Relaxed structures from a DFT study of these cases:
- atomic C on the TiN(100) surface; 1.4 C atoms/nm²
- subsurface interstitial C under the TiN(100) surface; 1.4 C atoms/nm²
- inward diffusion of C at the TiN(100) surface; 1.4 C atoms/nm²
- outward diffusion of C at the TiN(100) surface; 1.4 C atoms/nm²
- the transition state for diffusion of C into the TiN(100) surface; 1.4 C atoms/nm²

They can include metastable forms, forms that only their symmetry keeps from distorting, and reference structures, such as a clean host or a free molecule. Many lattices were held, and may come from another functional. Learned potentials proposed many of the starting structures, and made any amorphous part.

A slab (1 C, 48 N and 48 Ti atoms), relaxed in rev-vdW-DF2 with the first 32 atoms held:
97
Lattice="8.4645 0 0 0 8.4645 0 0 0 24.1" pbc="T T F"
N 0 0 5.5
Ti 2.116 0 5.5
N 4.232 0 5.5
Ti 6.348 0 5.5
Ti 0 2.116 5.5
N 2.116 2.116 5.5
Ti 4.232 2.116 5.5
N 6.348 2.116 5.5
N 0 4.232 5.5
Ti 2.116 4.232 5.5
N 4.232 4.232 5.5
Ti 6.348 4.232 5.5
Ti 0 6.348 5.5
N 2.116 6.348 5.5
Ti 4.232 6.348 5.5
N 6.348 6.348 5.5
Ti 0 0 7.616
N 2.116 0 7.616
Ti 4.232 0 7.616
N 6.348 0 7.616
N 0 2.116 7.616
Ti 2.116 2.116 7.616
N 4.232 2.116 7.616
Ti 6.348 2.116 7.616
Ti 0 4.232 7.616
N 2.116 4.232 7.616
Ti 4.232 4.232 7.616
N 6.348 4.232 7.616
N 0 6.348 7.616
Ti 2.116 6.348 7.616
N 4.232 6.348 7.616
Ti 6.348 6.348 7.616
N 0.002 0 9.733
Ti 2.116 0 9.715
N 4.23 0 9.733
Ti 6.348 0 9.732
Ti 0.003 2.113 9.728
N 2.116 2.114 9.733
Ti 4.229 2.113 9.728
N 6.348 2.116 9.738
N 0 4.232 9.738
Ti 2.116 4.232 9.732
N 4.232 4.232 9.738
Ti 6.348 4.232 9.722
N 6.348 6.349 9.737
Ti 0.003 6.351 9.728
N 2.116 6.351 9.733
Ti 4.229 6.351 9.728
N 2.116 0 11.837
Ti 4.244 0 11.848
N 6.348 0 11.818
Ti 8.453 0 11.849
N 0.001 2.115 11.816
Ti 2.116 2.128 11.849
N 4.231 2.115 11.816
N 2.116 4.232 11.818
N 6.348 4.232 11.805
N 0.001 6.349 11.816
Ti 2.116 6.337 11.849
N 4.231 6.349 11.816
Ti 6.348 2.124 11.866
Ti 4.241 4.232 11.866
Ti 8.456 4.232 11.866
Ti 6.348 6.34 11.866
Ti 6.348 -0.001 13.896
Ti 0.022 2.093 13.916
Ti 4.21 2.093 13.916
Ti 2.116 4.232 13.896
Ti 6.348 4.232 13.896
Ti 0.022 6.37 13.916
Ti 4.21 6.371 13.916
Ti 2.116 -0.001 13.994
N 4.241 0 13.979
N 8.456 0 13.979
N 2.116 2.124 13.979
N 6.348 2.119 13.966
N 4.235 4.232 13.966
N 8.462 4.232 13.966
N 2.116 6.34 13.979
N 6.348 6.345 13.966
N 2.116 -0.001 15.934
Ti 6.348 2.143 15.935
Ti 4.259 4.232 15.935
Ti 8.437 4.232 15.935
Ti 6.348 6.321 15.935
Ti 4.312 0 16.01
Ti 8.383 0 16.009
Ti 2.116 2.197 16.009
Ti 2.116 6.268 16.01
N 6.348 0 16.123
N 4.235 2.119 16.097
N 8.461 2.119 16.097
N 2.116 4.232 16.122
N 6.348 4.232 16.109
N 4.235 6.345 16.096
N 8.461 6.345 16.097
C 2.119 8.462 17.243

A slab (1 C, 48 N and 48 Ti atoms), relaxed in rev-vdW-DF2 with the first 32 atoms held:
97
Lattice="8.4645 0 0 0 8.4645 0 0 0 24.1" pbc="T T F"
N 0 0 5.5
Ti 2.116 0 5.5
N 4.232 0 5.5
Ti 6.348 0 5.5
Ti 0 2.116 5.5
N 2.116 2.116 5.5
Ti 4.232 2.116 5.5
N 6.348 2.116 5.5
N 0 4.232 5.5
Ti 2.116 4.232 5.5
N 4.232 4.232 5.5
Ti 6.348 4.232 5.5
Ti 0 6.348 5.5
N 2.116 6.348 5.5
Ti 4.232 6.348 5.5
N 6.348 6.348 5.5
Ti 0 0 7.616
N 2.116 0 7.616
Ti 4.232 0 7.616
N 6.348 0 7.616
N 0 2.116 7.616
Ti 2.116 2.116 7.616
N 4.232 2.116 7.616
Ti 6.348 2.116 7.616
Ti 0 4.232 7.616
N 2.116 4.232 7.616
Ti 4.232 4.232 7.616
N 6.348 4.232 7.616
N 0 6.348 7.616
Ti 2.116 6.348 7.616
N 4.232 6.348 7.616
Ti 6.348 6.348 7.616
N 0.001 0.001 9.735
Ti 2.116 0.002 9.725
N 4.233 0.001 9.734
N 2.118 2.117 9.736
Ti 4.234 2.114 9.721
N 6.348 2.116 9.734
Ti 8.464 2.116 9.72
N 0 4.232 9.737
Ti 2.116 4.232 9.72
N 4.232 4.231 9.736
Ti 6.346 4.232 9.725
N 2.116 6.349 9.737
Ti 4.232 6.349 9.72
N 6.347 6.348 9.735
Ti 8.464 6.349 9.721
Ti 6.35 8.463 9.726
N 2.116 0.003 11.814
N 4.234 2.115 11.836
N 8.461 2.117 11.814
N 2.115 4.234 11.81
N 6.346 4.233 11.814
N 8.463 6.35 11.804
N 4.232 6.352 11.814
N 6.35 8.463 11.822
Ti 4.227 0.006 11.86
Ti 2.118 2.117 11.872
Ti 6.343 2.122 11.86
Ti 4.232 4.23 11.872
Ti 8.462 4.238 11.862
Ti 6.352 6.342 11.855
Ti 2.111 6.351 11.862
Ti 0.007 8.461 11.855
Ti 2.148 0.016 13.91
Ti 6.322 0.027 13.927
Ti 4.254 2.095 13.94
Ti 8.446 2.113 13.911
Ti 2.12 4.229 13.907
Ti 6.333 4.201 13.91
Ti 4.236 6.367 13.911
Ti 8.463 6.35 13.895
N 2.115 2.123 13.968
N 6.352 2.117 13.987
N 4.226 4.233 13.968
N 8.457 4.234 13.962
N 6.35 6.342 13.956
N 2.115 6.356 13.962
N 0.006 8.463 13.956
N 4.232 8.461 13.987
Ti 2.051 2.157 15.939
Ti 8.453 4.248 15.933
Ti 4.192 4.298 15.939
Ti 6.367 6.334 15.925
Ti 2.1 6.36 15.933
Ti 0.015 8.446 15.925
Ti 6.38 2.115 16.048
Ti 4.233 8.433 16.048
N 6.425 8.388 16.007
N 2.108 0 16.106
N 8.445 2.116 16.115
N 6.348 4.241 16.106
N 2.086 4.263 16.073
N 0.002 6.347 16.096
N 4.233 6.368 16.115
C 4.151 2.198 16.433
N 4.859 1.488 17.301

A slab (1 C, 48 N and 48 Ti atoms), relaxed in rev-vdW-DF2 with the first 32 atoms held:
97
Lattice="8.4645 0 0 0 8.4645 0 0 0 24.1" pbc="T T F"
N 0 0 5.5
Ti 2.116 0 5.5
N 4.232 0 5.5
Ti 6.348 0 5.5
Ti 0 2.116 5.5
N 2.116 2.116 5.5
Ti 4.232 2.116 5.5
N 6.348 2.116 5.5
N 0 4.232 5.5
Ti 2.116 4.232 5.5
N 4.232 4.232 5.5
Ti 6.348 4.232 5.5
Ti 0 6.348 5.5
N 2.116 6.348 5.5
Ti 4.232 6.348 5.5
N 6.348 6.348 5.5
Ti 0 0 7.616
N 2.116 0 7.616
Ti 4.232 0 7.616
N 6.348 0 7.616
N 0 2.116 7.616
Ti 2.116 2.116 7.616
N 4.232 2.116 7.616
Ti 6.348 2.116 7.616
Ti 0 4.232 7.616
N 2.116 4.232 7.616
Ti 4.232 4.232 7.616
N 6.348 4.232 7.616
N 0 6.348 7.616
Ti 2.116 6.348 7.616
N 4.232 6.348 7.616
Ti 6.348 6.348 7.616
Ti 2.119 0.004 9.725
Ti 6.344 0.005 9.73
N 8.464 0 9.735
Ti 0.001 2.12 9.723
N 2.118 2.116 9.739
Ti 4.237 2.112 9.73
N 6.349 2.117 9.744
N 0.001 4.233 9.736
Ti 2.113 4.228 9.72
N 4.232 4.231 9.735
Ti 6.352 4.233 9.724
N 2.117 6.349 9.727
Ti 8.46 6.346 9.719
Ti 4.237 6.351 9.726
N 6.349 6.351 9.739
N 4.23 8.463 9.731
N 2.104 0.002 11.813
N 6.346 0.006 11.835
N 0.004 2.122 11.818
N 4.238 2.115 11.835
N 2.118 4.23 11.809
Ti 4.228 4.21 11.85
N 6.354 4.236 11.818
Ti 2.098 6.332 11.836
N 4.235 6.336 11.812
N 8.462 6.35 11.809
Ti 4.251 0.02 11.859
Ti 2.119 2.13 11.862
Ti 6.358 2.125 11.881
Ti 0.01 4.241 11.863
Ti 6.363 6.352 11.862
Ti 8.444 8.462 11.851
Ti 2.05 0.033 13.856
Ti 6.381 0.021 13.942
Ti 0.016 2.125 13.928
Ti 4.254 2.149 13.942
Ti 2.148 4.219 13.914
Ti 6.356 4.25 13.928
N 2.04 6.273 13.886
Ti 4.267 6.28 13.851
Ti 8.449 6.38 13.913
N 0.003 0.024 13.995
C 4.254 0.022 14.031
N 2.127 2.119 14.013
N 6.372 2.14 13.99
N 4.256 4.235 13.995
N 0.019 4.252 13.968
N 6.351 6.36 14.013
N 3.509 7.736 14.92
Ti 0.077 4.311 15.94
Ti 2.258 6.488 15.926
Ti 0.041 0.015 16.013
Ti 2.096 2.117 16.025
Ti 6.432 2.199 15.964
Ti 4.248 4.274 16.014
Ti 6.346 6.329 16.025
N 0.024 2.19 16.102
N 2.148 4.308 16.099
N 6.422 4.257 16.101
N 0.075 6.381 16.1
N 6.408 0.04 16.22
N 4.272 2.177 16.219
Ti 4.401 0.17 16.327
N 1.985 0.161 16.518
N 4.392 6.216 16.525

A slab (1 C, 48 N and 48 Ti atoms), relaxed in rev-vdW-DF2 with the first 32 atoms held:
97
Lattice="8.4645 0 0 0 8.4645 0 0 0 24.1" pbc="T T F"
N 0 0 5.5
Ti 2.116 0 5.5
N 4.232 0 5.5
Ti 6.348 0 5.5
Ti 0 2.116 5.5
N 2.116 2.116 5.5
Ti 4.232 2.116 5.5
N 6.348 2.116 5.5
N 0 4.232 5.5
Ti 2.116 4.232 5.5
N 4.232 4.232 5.5
Ti 6.348 4.232 5.5
Ti 0 6.348 5.5
N 2.116 6.348 5.5
Ti 4.232 6.348 5.5
N 6.348 6.348 5.5
Ti 0 0 7.616
N 2.116 0 7.616
Ti 4.232 0 7.616
N 6.348 0 7.616
N 0 2.116 7.616
Ti 2.116 2.116 7.616
N 4.232 2.116 7.616
Ti 6.348 2.116 7.616
Ti 0 4.232 7.616
N 2.116 4.232 7.616
Ti 4.232 4.232 7.616
N 6.348 4.232 7.616
N 0 6.348 7.616
Ti 2.116 6.348 7.616
N 4.232 6.348 7.616
Ti 6.348 6.348 7.616
N 2.131 2.115 9.712
Ti 4.262 2.118 9.711
Ti 8.443 2.095 9.73
N 4.241 4.232 9.74
Ti 6.326 4.23 9.719
N 8.463 4.248 9.712
Ti 2.141 4.257 9.726
Ti 4.228 6.345 9.724
Ti 0.002 6.379 9.711
N 2.116 6.357 9.739
Ti 2.114 8.442 9.72
Ti 6.34 8.456 9.73
N 8.459 0.002 9.754
N 6.35 2.111 9.754
N 6.344 6.348 9.754
N 4.232 8.46 9.754
Ti 2.217 2.047 11.734
N 2.215 4.331 11.732
Ti 8.395 4.334 11.733
N 4.235 2.09 11.841
C 8.451 2.103 11.847
N 4.22 6.336 11.84
N 8.438 6.352 11.841
Ti 6.303 2.085 11.907
Ti 4.253 4.223 11.887
N 6.337 4.23 11.857
Ti 6.324 6.344 11.919
Ti 2.107 6.369 11.887
Ti 4.228 8.441 11.919
N 6.329 8.445 11.859
Ti 8.433 8.419 11.907
N 2.113 8.453 11.857
N 0.746 2.864 12.698
Ti 1.944 4.061 13.842
Ti 4.206 2.073 13.989
N 4.133 4.184 14.012
Ti 6.307 4.182 13.986
N 2.068 6.249 14.012
Ti 4.17 6.286 13.953
N 6.292 6.309 14.032
Ti 8.421 6.321 13.989
Ti 2.066 8.423 13.986
N 4.193 8.409 14.032
Ti 6.318 8.434 13.985
N 6.294 2.071 14.062
N 8.419 8.41 14.062
Ti 8.361 2.013 14.198
N 2.16 1.976 14.285
N 8.325 4.276 14.287
Ti 4.155 4.193 15.987
Ti 2.077 6.271 15.987
Ti 6.259 6.295 16.012
Ti 4.178 8.375 16.011
Ti 6.252 2.077 16.065
Ti 8.426 8.368 16.065
Ti 2.109 2.037 16.159
N 4.184 2.054 16.223
N 2.056 4.172 16.175
N 6.264 4.186 16.222
Ti 8.385 4.225 16.16
N 4.168 6.284 16.16
N 8.402 6.3 16.224
N 2.069 8.38 16.222
N 6.285 8.401 16.188
N 8.39 2.042 16.279

A slab (1 C, 48 N and 48 Ti atoms), relaxed in rev-vdW-DF2 with the first 32 atoms held:
97
Lattice="8.4645 0 0 0 8.4645 0 0 0 24.1" pbc="T T F"
N 0 0 5.5
Ti 2.116 0 5.5
N 4.232 0 5.5
Ti 6.348 0 5.5
Ti 0 2.116 5.5
N 2.116 2.116 5.5
Ti 4.232 2.116 5.5
N 6.348 2.116 5.5
N 0 4.232 5.5
Ti 2.116 4.232 5.5
N 4.232 4.232 5.5
Ti 6.348 4.232 5.5
Ti 0 6.348 5.5
N 2.116 6.348 5.5
Ti 4.232 6.348 5.5
N 6.348 6.348 5.5
Ti 0 0 7.616
N 2.116 0 7.616
Ti 4.232 0 7.616
N 6.348 0 7.616
N 0 2.116 7.616
Ti 2.116 2.116 7.616
N 4.232 2.116 7.616
Ti 6.348 2.116 7.616
Ti 0 4.232 7.616
N 2.116 4.232 7.616
Ti 4.232 4.232 7.616
N 6.348 4.232 7.616
N 0 6.348 7.616
Ti 2.116 6.348 7.616
N 4.232 6.348 7.616
Ti 6.348 6.348 7.616
N 0 -0.001 9.736
N 4.232 0 9.735
Ti 0 2.116 9.719
N 2.115 2.116 9.737
Ti 4.232 2.116 9.731
N 6.349 2.116 9.738
N 0 4.232 9.736
Ti 2.116 4.234 9.718
N 4.232 4.234 9.734
Ti 6.349 4.234 9.718
Ti 0 6.348 9.721
N 2.116 6.348 9.736
Ti 4.232 6.35 9.72
N 6.348 6.348 9.736
Ti 2.116 8.463 9.718
Ti 6.349 8.463 9.718
N 2.116 -0.001 11.814
N 6.349 -0.001 11.815
N 0 2.117 11.811
N 4.232 2.116 11.818
N 2.115 4.233 11.817
N 6.349 4.233 11.817
N 0 6.348 11.802
N 4.232 6.349 11.816
Ti 4.232 0.001 11.864
Ti 2.11 2.116 11.868
Ti 6.354 2.116 11.868
Ti 0 4.244 11.857
Ti 4.232 4.232 11.865
Ti 2.103 6.348 11.858
Ti 6.362 6.348 11.858
Ti 0 8.452 11.857
Ti 2.145 0.026 13.922
Ti 6.319 0.026 13.922
Ti 0 2.117 13.893
Ti 4.232 2.119 13.853
Ti 2.158 4.208 13.932
Ti 6.307 4.208 13.932
Ti 0 6.347 13.886
Ti 4.232 6.339 13.896
N 4.232 0 13.983
N 2.114 2.117 13.983
N 6.35 2.117 13.983
N 0 4.237 13.96
N 4.232 4.231 13.987
N 6.354 6.35 13.962
N 2.111 6.35 13.962
N 0 8.458 13.958
Ti 0 4.263 15.926
Ti 2.08 6.358 15.931
Ti 6.385 6.358 15.931
Ti 0 8.426 15.928
Ti 2.001 2.108 15.972
Ti 6.463 2.108 15.972
Ti 4.232 4.381 16.027
Ti 4.232 8.384 15.984
N 0 2.113 16.092
N 2.117 4.229 16.102
N 6.347 4.229 16.101
N 0 6.347 16.109
N 4.232 6.358 16.11
N 2.103 8.463 16.107
N 6.361 8.463 16.107
N 4.232 1.758 17.063
C 4.233 2.808 17.672

A slab (1 C, 48 N and 48 Ti atoms), relaxed in rev-vdW-DF2 with the first 32 atoms held:
97
Lattice="8.4645 0 0 0 8.4645 0 0 0 24.1" pbc="T T F"
N 0 0 5.5
Ti 2.116 0 5.5
N 4.232 0 5.5
Ti 6.348 0 5.5
Ti 0 2.116 5.5
N 2.116 2.116 5.5
Ti 4.232 2.116 5.5
N 6.348 2.116 5.5
N 0 4.232 5.5
Ti 2.116 4.232 5.5
N 4.232 4.232 5.5
Ti 6.348 4.232 5.5
Ti 0 6.348 5.5
N 2.116 6.348 5.5
Ti 4.232 6.348 5.5
N 6.348 6.348 5.5
Ti 0 0 7.616
N 2.116 0 7.616
Ti 4.232 0 7.616
N 6.348 0 7.616
N 0 2.116 7.616
Ti 2.116 2.116 7.616
N 4.232 2.116 7.616
Ti 6.348 2.116 7.616
Ti 0 4.232 7.616
N 2.116 4.232 7.616
Ti 4.232 4.232 7.616
N 6.348 4.232 7.616
N 0 6.348 7.616
Ti 2.116 6.348 7.616
N 4.232 6.348 7.616
Ti 6.348 6.348 7.616
N 0.001 0 9.735
Ti 2.121 0.005 9.73
Ti 6.345 0.005 9.725
Ti -0.001 2.12 9.724
N 2.115 2.117 9.744
Ti 4.228 2.112 9.73
N 6.346 2.116 9.739
N -0.001 4.233 9.736
Ti 2.112 4.233 9.724
N 4.232 4.231 9.735
Ti 6.351 4.227 9.72
Ti 0.005 6.345 9.72
N 6.348 6.349 9.727
N 2.116 6.351 9.739
Ti 4.227 6.352 9.725
N 4.234 8.463 9.731
N 2.118 0.006 11.835
N 6.361 0.003 11.813
N 4.226 2.114 11.835
N 8.461 2.122 11.818
N 2.111 4.236 11.818
N 6.347 4.23 11.809
N 4.23 6.336 11.813
Ti 6.366 6.331 11.836
N 0.003 6.35 11.809
Ti 4.214 0.019 11.858
Ti 2.108 2.125 11.881
Ti 6.345 2.13 11.861
Ti 4.236 4.211 11.85
Ti 8.455 4.242 11.862
Ti 2.102 6.352 11.861
Ti 0.021 8.461 11.85
Ti 2.084 0.023 13.941
Ti 6.415 0.035 13.854
Ti 4.21 2.149 13.941
Ti 8.448 2.122 13.929
Ti 2.11 4.249 13.929
Ti 6.317 4.217 13.914
Ti 4.197 6.282 13.853
N 6.425 6.272 13.886
Ti 0.016 6.38 13.914
C 4.21 0.023 14.031
N 8.461 0.023 13.995
N 2.092 2.14 13.99
N 6.338 2.119 14.012
N 4.209 4.235 13.995
N 8.445 4.251 13.969
N 2.113 6.359 14.012
N 4.959 7.738 14.918
Ti 8.389 4.308 15.94
Ti 6.211 6.486 15.925
Ti 8.423 0.016 16.013
Ti 6.368 2.116 16.024
Ti 2.034 2.198 15.964
Ti 4.216 4.273 16.013
Ti 2.116 6.329 16.024
N 8.44 2.189 16.102
N 2.044 4.256 16.102
N 6.317 4.308 16.1
N 8.389 6.38 16.1
N 2.058 0.04 16.219
N 4.193 2.175 16.219
Ti 4.064 0.168 16.323
N 6.481 0.16 16.519
N 4.072 6.216 16.52

A slab (1 C, 48 N and 48 Ti atoms), relaxed in rev-vdW-DF2 with the first 32 atoms held:
97
Lattice="8.4645 0 0 0 8.4645 0 0 0 24.1" pbc="T T F"
N 0 0 5.5
Ti 2.116 0 5.5
N 4.232 0 5.5
Ti 6.348 0 5.5
Ti 0 2.116 5.5
N 2.116 2.116 5.5
Ti 4.232 2.116 5.5
N 6.348 2.116 5.5
N 0 4.232 5.5
Ti 2.116 4.232 5.5
N 4.232 4.232 5.5
Ti 6.348 4.232 5.5
Ti 0 6.348 5.5
N 2.116 6.348 5.5
Ti 4.232 6.348 5.5
N 6.348 6.348 5.5
Ti 0 0 7.616
N 2.116 0 7.616
Ti 4.232 0 7.616
N 6.348 0 7.616
N 0 2.116 7.616
Ti 2.116 2.116 7.616
N 4.232 2.116 7.616
Ti 6.348 2.116 7.616
Ti 0 4.232 7.616
N 2.116 4.232 7.616
Ti 4.232 4.232 7.616
N 6.348 4.232 7.616
N 0 6.348 7.616
Ti 2.116 6.348 7.616
N 4.232 6.348 7.616
Ti 6.348 6.348 7.616
N 4.232 0 9.626
Ti 2.075 0 9.707
Ti 6.389 0 9.705
Ti -0.001 2.128 9.745
N 2.114 2.118 9.749
N 6.35 2.117 9.749
Ti 4.232 2.157 9.707
Ti 2.104 4.233 9.745
Ti 6.36 4.233 9.746
Ti -0.001 6.337 9.746
N 2.115 6.347 9.749
Ti 4.233 6.308 9.705
N -0.001 0 9.75
N 0 4.232 9.754
N 4.232 4.233 9.75
N 6.349 6.347 9.75
Ti 4.225 0.007 11.584
N 2.102 0 11.825
N 6.365 0 11.827
N 0 2.116 11.847
N 4.232 2.13 11.826
N 2.116 4.232 11.847
N 6.348 4.233 11.847
N 0 6.349 11.847
N 4.232 6.332 11.827
Ti 0.001 -0.001 11.878
Ti 2.127 2.105 11.904
Ti 6.338 2.104 11.904
Ti 4.233 4.231 11.878
Ti 8.463 4.234 11.897
Ti 2.129 6.359 11.904
Ti 6.336 6.361 11.905
N 4.245 8.451 13.458
N 0 0 14.033
Ti 2.136 0.001 14.007
Ti 6.327 0.001 14.021
Ti 0.001 2.093 13.957
N 2.122 2.11 14.039
Ti 4.231 2.096 14.007
N 6.343 2.111 14.039
N 0 4.232 14.009
Ti 2.139 4.231 13.957
N 4.232 4.232 14.033
Ti 6.326 4.231 13.957
Ti 0.002 6.37 13.957
N 2.122 6.354 14.039
Ti 4.231 6.369 14.021
N 6.344 6.353 14.04
C 4.218 0.014 14.744
Ti 8.462 0.001 16.039
Ti 2.111 2.122 16.041
Ti 6.355 2.132 16.041
Ti 0.002 4.23 15.975
Ti 4.231 4.234 16.039
Ti 2.1 6.342 16.041
Ti 6.366 6.331 16.04
N 0.002 2.131 16.15
N 2.101 4.23 16.149
N 6.367 4.23 16.151
N 0.002 6.33 16.151
N 4.234 2.194 16.363
N 4.235 6.279 16.37
N 2.038 8.462 16.363
N 6.418 8.462 16.369
Ti 4.258 8.438 16.533

A slab (1 C, 48 N and 48 Ti atoms), relaxed in rev-vdW-DF2 with the first 32 atoms held:
97
Lattice="8.4645 0 0 0 8.4645 0 0 0 24.1" pbc="T T F"
N 0 0 5.5
Ti 2.116 0 5.5
N 4.232 0 5.5
Ti 6.348 0 5.5
Ti 0 2.116 5.5
N 2.116 2.116 5.5
Ti 4.232 2.116 5.5
N 6.348 2.116 5.5
N 0 4.232 5.5
Ti 2.116 4.232 5.5
N 4.232 4.232 5.5
Ti 6.348 4.232 5.5
Ti 0 6.348 5.5
N 2.116 6.348 5.5
Ti 4.232 6.348 5.5
N 6.348 6.348 5.5
Ti 0 0 7.616
N 2.116 0 7.616
Ti 4.232 0 7.616
N 6.348 0 7.616
N 0 2.116 7.616
Ti 2.116 2.116 7.616
N 4.232 2.116 7.616
Ti 6.348 2.116 7.616
Ti 0 4.232 7.616
N 2.116 4.232 7.616
Ti 4.232 4.232 7.616
N 6.348 4.232 7.616
N 0 6.348 7.616
Ti 2.116 6.348 7.616
N 4.232 6.348 7.616
Ti 6.348 6.348 7.616
N 0.012 -0.001 9.739
N 4.229 0.004 9.698
Ti 6.383 -0.001 9.704
Ti 0.003 2.125 9.731
N 2.121 2.112 9.745
Ti 4.251 2.137 9.701
N 6.357 2.13 9.742
Ti 2.107 4.229 9.731
N 4.233 4.22 9.739
Ti 6.354 4.253 9.75
N 2.102 6.34 9.742
Ti 4.233 6.314 9.704
Ti 8.444 6.343 9.75
Ti 2.095 8.446 9.701
N 8.463 4.234 9.754
N 6.338 6.359 9.788
Ti 4.166 0.067 11.714
N 6.494 0.099 11.713
N 4.134 6.203 11.713
N 0.02 2.126 11.838
N 4.247 2.106 11.828
N 2.107 4.212 11.838
N 2.126 8.45 11.828
Ti 2.122 2.11 11.884
Ti 6.374 2.1 11.888
Ti 4.239 4.18 11.879
Ti 8.455 4.242 11.896
N 6.348 4.272 11.861
Ti 2.132 6.322 11.888
N 8.424 6.349 11.861
Ti 0.053 8.458 11.879
Ti 6.24 6.457 12.003
N 5.017 7.68 13.195
Ti 0.046 2.093 13.948
Ti 2.14 4.186 13.948
N 2.146 2.087 14.009
Ti 4.25 2.104 13.98
N 6.395 2.097 14.017
N 0.029 4.203 14.023
N 4.256 4.172 14.034
Ti 6.378 4.169 13.974
Ti 0.064 6.319 13.974
N 2.136 6.302 14.017
N 0.061 8.441 14.034
Ti 2.128 8.446 13.98
Ti 6.503 0.047 14.064
Ti 4.185 6.194 14.064
C 4.266 8.43 14.068
N 6.484 6.213 14.159
Ti 2.154 2.078 15.998
Ti 6.39 2.09 16.021
Ti 0.045 4.188 16.005
Ti 4.273 4.17 16.031
Ti 2.143 6.307 16.021
Ti 0.062 8.424 16.031
Ti 6.411 6.286 16.059
Ti 4.274 8.422 16.088
N 0.051 2.082 16.167
N 4.272 2.073 16.19
N 2.15 4.181 16.167
N 6.397 4.179 16.196
N 0.053 6.3 16.196
N 4.265 6.282 16.214
N 2.159 8.425 16.19
N 6.415 8.432 16.214
